trigonal LaMgPd2Si2 (P-3m1) by DFT (r2SCAN) => shortest Pd–Si bond length 2.49 angstrom, shortest Mg–Pd bond length 2.73 angstrom, shortest La–Si bond length 3.21 angstrom
monoclinic TlAg2SrF8 (P2/m) by DFT (r2SCAN) => shortest Ag–F bond length 2.19 angstrom, shortest Tl–F bond length 2.19 angstrom, shortest Sr–F bond length 2.47 angstrom
monoclinic Sr2Y4Cu2Fe2O13 (C2/c) by r2SCAN+U => shortest Fe–O bond length 1.85 angstrom, shortest Cu–O bond length 1.97 angstrom, shortest Y–O bond length 2.25 angstrom, shortest Sr–O bond length 2.66 angstrom
monoclinic Rh2CuZn (Cm) by DFT (r2SCAN) => shortest Cu–Zn bond length 2.60 angstrom, dNN(Rh–Rh) 2.60 angstrom
hexagonal ScZn2 (P-62m) by DFT (r2SCAN) => dNN(Zn–Zn) 2.57 angstrom, shortest Sc–Zn bond length 2.78 angstrom
monoclinic Y6Si2AsS3 (C2/m) by DFT (r2SCAN) => shortest Y–Si bond length 2.80 angstrom, shortest Y–As bond length 2.85 angstrom, shortest Y–S bond length 2.86 angstrom
monoclinic KF·4H2O (P21/c) by r2SCAN+rVV10 => shortest O–H bond length 0.97 angstrom, shortest H–F bond length 1.70 angstrom, shortest K–O bond length 2.74 angstrom
monoclinic K2PbCeS4 (P2/m) by r2SCAN+rVV10 => shortest Ce–S bond length 2.70 angstrom, shortest Pb–S bond length 2.94 angstrom, shortest K–S bond length 3.11 angstrom
triclinic C14H20N2NiO8S2 (P-1) by r2SCAN+rVV10 => shortest N–Ni bond length 2.04 angstrom
trigonal BaRuTeO6 (P312) by DFT (r2SCAN) => shortest Te–O bond length 1.95 angstrom, shortest Ru–O bond length 2.00 angstrom, shortest Ba–O bond length 2.71 angstrom
rhombohedral Sn2Te2Se (R-3m) by r2SCAN+rVV10 => shortest Sn–Te bond length 2.93 angstrom, shortest Sn–Se bond length 2.98 angstrom
ZrTi3C2 (P-3m1) by DFT (r2SCAN) => shortest Ti–C bond length 2.12 angstrom, shortest Zr–C bond length 2.27 angstrom
monoclinic C14H20FNOS (P21) by r2SCAN+rVV10 => shortest C–H bond length 1.08 angstrom, shortest C–F bond length 1.35 angstrom, dNN(C–C) 1.38 angstrom, shortest C–N bond length 1.48 angstrom, shortest O–S bond length 1.49 angstrom
La4IrPd (C2/c) by DFT (r2SCAN) => shortest La–Ir bond length 2.77 angstrom, shortest La–Pd bond length 2.86 angstrom
tetragonal FePtInO6 (P42nm) by r2SCAN+U => shortest Pt–O bond length 1.91 angstrom, shortest Fe–O bond length 1.98 angstrom, shortest In–O bond length 2.09 angstrom
monoclinic Ca4IrAg (C2/c) by DFT (r2SCAN) => shortest Ca–Ir bond length 2.90 angstrom, shortest Ca–Ag bond length 3.13 angstrom
orthorhombic ZnPd2AuO6 (Cmmm) by DFT (r2SCAN) => shortest Au–O bond length 1.96 angstrom, shortest Pd–O bond length 2.03 angstrom, shortest Zn–O bond length 2.19 angstrom
tetragonal Mg4PdGa3 (P4/mmm) by DFT (r2SCAN) => shortest Mg–Ga bond length 2.80 angstrom, shortest Mg–Pd bond length 2.80 angstrom
monoclinic TlYGeTe3 (P21/m) by r2SCAN+rVV10 => shortest Ge–Te bond length 2.69 angstrom, shortest Y–Te bond length 3.05 angstrom, shortest Tl–Te bond length 3.38 angstrom
tetragonal Pd12Ga3Sn (P4/mmm) by DFT (r2SCAN) => shortest Pd–Ga bond length 2.73 angstrom, dNN(Pd–Pd) 2.73 angstrom, shortest Pd–Sn bond length 2.78 angstrom
orthorhombic Ca6MgAg2 (Immm) by DFT (r2SCAN) => dNN(Ag–Ag) 2.91 angstrom, shortest Ca–Ag bond length 3.07 angstrom, shortest Mg–Ag bond length 3.22 angstrom, shortest Ca–Mg bond length 3.45 angstrom
CaAu8In2 (C2/m) by DFT (r2SCAN) => shortest Au–In bond length 2.86 angstrom, shortest Ca–Au bond length 2.97 angstrom
LuPa2O6 (Immm) by DFT (r2SCAN) => shortest Pa–O bond length 2.29 angstrom, shortest Lu–O bond length 2.33 angstrom
L12 ZrRh3 (Pm-3m) by DFT (r2SCAN) => shortest Zr–Rh bond length 2.78 angstrom
orthorhombic Na3PaO4 (Cmmm) by DFT (r2SCAN) => shortest Pa–O bond length 2.05 angstrom, shortest Na–O bond length 2.33 angstrom
cubic LiTaIrAl (F-43m) by DFT (r2SCAN) => shortest Li–Al bond length 2.65 angstrom, shortest Li–Ta bond length 2.65 angstrom, shortest Ta–Ir bond length 2.65 angstrom
tetragonal Cs5Se3 (I4/m) by r2SCAN+rVV10 => dNN(Se–Se) 2.41 angstrom, dNN(Cs–Cs) 3.36 angstrom, shortest Cs–Se bond length 3.50 angstrom
monoclinic MnIn2Cl2F2 (C2/m) by r2SCAN+U+rVV10 => shortest Mn–F bond length 2.11 angstrom, shortest In–F bond length 2.46 angstrom, shortest Mn–Cl bond length 2.53 angstrom
triclinic C11H9Cl2N3O4 (P-1) by r2SCAN+rVV10 => shortest H–O bond length 0.99 angstrom, shortest H–N bond length 1.04 angstrom, shortest C–H bond length 1.08 angstrom, shortest C–N bond length 1.15 angstrom, shortest C–O bond length 1.22 angstrom, dNN(C–C) 1.36 angstrom
B2 TiRh by DFT (r2SCAN) => shortest Ti–Rh bond length 2.68 angstrom
monoclinic CsAgZrS3 (P21/m) by r2SCAN+rVV10 => shortest Ag–S bond length 2.49 angstrom, shortest Zr–S bond length 2.52 angstrom, shortest Cs–S bond length 3.44 angstrom
Sc6NiAg2 (Amm2) by DFT (r2SCAN) => shortest Sc–Ni bond length 2.58 angstrom, shortest Sc–Ag bond length 2.88 angstrom